Simulation summary

[vdW-DF-cx] zinc silicon nitride (ZnSiN₂) (P3m1), under biaxial strain of +1.5% in the (0001) plane, other dimensions fixed: energy relative to the unstrained cell = 5.801 meV/atom, mean in-plane stress, positive in tension = 5.768 GPa
[PBE] tetragonal K2SnBr6 (P4/mnc), +2% uniaxial strain along [100]: energy relative to the unstrained cell = 0.343 meV/atom, uniaxial stress, positive in tension = 0.171 GPa
[PBEsol] HgCdTe₂ (P3m1), biaxially strained by +0.5% in the (0001) plane: energy relative to the unstrained cell = 0.334 meV/atom, mean in-plane stress, positive in tension = 0.367 GPa
[PBE+D4] Ga₃InN₄ (P3m1), -2% [0001] uniaxial strain: energy relative to the unstrained cell = 4.750 meV/atom, uniaxial stress, positive in tension = -5.965 GPa
[CHGNet 0.3.0 (machine-learned potential)] Sn2GeTe3 (P-3m1), +3.6% shear strain between [1-100] and [11-20]: energy relative to the unstrained cell = 0.370 meV/atom, shear stress = 0.089 GPa
[optB88-vdW] rhombohedral potassium niobium oxide (R3m), -2.4% [11-20] uniaxial strain: energy relative to the unstrained cell = 4.040 meV/atom, uniaxial stress, positive in tension = -4.131 GPa
[PET-MAD-S 1.6 (machine-learned potential)] ScInAl2N4 (P3m1), -1.5% biaxial strain in the (11-20) plane: energy relative to the unstrained cell = 5.235 meV/atom, mean in-plane stress, positive in tension = -4.408 GPa
[EAM (force field)] h-Al₂Ti, biaxially strained by -3.6% in the (001) plane: energy relative to the unstrained cell = 28.61 meV/atom, mean in-plane stress, positive in tension = -8.179 GPa